Task: estimate the r2SCAN molecular dynamics result for one impact of a neutral 50 eV Ar atom on rearranged form of amorphous Si3N4 with F and NH (incident at 75° from the normal, on a line that passes 1.95 Å from F 0.4 Å below the top and 1.99 Å from H 0.7 Å above the top, slab at 0 K, at the moment of the greatest force on the projectile) (remark: one trajectory, not a mean; a learned potential made the glass).
Answer: force on the projectile 21.4 eV/Å, distance from the projectile to the nearest F atom 1.64 Å, depth of the projectile (below the host's highest atom, negative above it) -0.79 Å and kinetic energy of the projectile 40.39 eV

Task: estimate the r2SCAN meta-GGA result for Ga migration by the vacancy mechanism in HfN [Fm-3m] (on Hf's site, paired with a vacancy of Hf).
Answer: Bader charge of Ga (at the transition state) 0.81 e, magnetic moment of Ga (at the transition state) 0 μB, relaxation volume (at the transition state) 6.1 Å³, shortest Ga-N distance (at the transition state) 2.01 Å and shortest Ga-Hf distance (at the transition state) 2.51 Å

Task: estimate the DFT-LDA result for GaN in the flat-layer P6_3/mmc-type hexagonal structure (planarity imposed), 33.3% of cation sites occupied by Lu (epitaxially strained to the (0001) plane of the wurtzite phase at +1% biaxial strain, single Ga32Lu16N48 SQS) (remark: not checked against measurements).
Answer: energy relative to the wurtzite film 286.5 meV per formula unit

Task: estimate the rev-vdW-DF2 result for SiHCl3/Mo3Si(110) (Si-terminated, Si precoverage 8.9 nm⁻²) (A = 1.35 nm²).
Answer: Cl-Si bond length within the adsorbate 2.05 Å and Si-H bond length within the adsorbate 1.48 Å

Q: What does HSE06 hybrid DFT give for B on Ga's site next to a vacancy of Ga in zinc-blende GaAs [F-43m] (charge -2, spin 1/2, about Cs symmetry, nucleus: As with 1 B at 2.13 Å and 2 Ga at 2.50 Å, with the most spin) (remark: the isotropic part lacks core polarization; in a test radical the isotropic part was over 25% off the all-electron value)?
A: The principal ⁷⁵As hyperfine value (smallest in size) is 101 MHz, the principal ⁷⁵As hyperfine value (middle in size) is 105 MHz and the principal ⁷⁵As hyperfine value (largest in size) is 675 MHz.

Task: estimate the r2SCAN meta-GGA result for an O atom (bonded to 3 In at 2.03 to 2.18 Å) in amorphous indium-zinc oxide (2:1 In:Zn) (defect-free, melt-quenched sample 5) (remark: such values missed their lab check; a learned potential made the glass).
Answer: quadrupole coupling C_Q of ¹⁷O 2.60 MHz and field-gradient asymmetry η 0.69

Q: What does ωB97M-V/SMD//B3LYP-D4 give for the fourth transition state in the aqueous cleavage of the Si-N bond of Si(NH2)(OH)2-NH2 (a cluster model of silicon nitride) by HF with HCl (3 further explicit waters, etchant at 1 mol/L, its parts already together, associative path; at this point: Si-N breaks)?
A: The Si-N Wiberg bond order (bond to the leaving group) is 0.06, the intrinsic atomic orbital charge on the central Si is 1.99 e and the intrinsic atomic orbital charge on the leaving N is -0.88 e.

Task: estimate the HSE06 on r2SCAN geometries result for an O atom (bonded to 3 Ga; 2.81 Å from the defect) at an O vacancy (charge +2; the missing O was bonded to 3 Ga; nearest metals Ga at 1.8 Å, Ga at 2.0 Å, Ga at 2.3 Å, Ga at 2.5 Å and Ga at 3.2 Å) in amorphous indium-gallium oxide (1:5 In:Ga) (remark: such values missed their lab check; a learned potential made the glass; includes a lasting rearrangement of the glass).
Answer: quadrupole coupling C_Q of ¹⁷O 6.54 MHz